DFT results

Mn2S4Ti (space group Cm, no. 8), +0.8% biaxial strain in the (001) plane / PBEsol / net spin moment: 0.39 μ_B/atom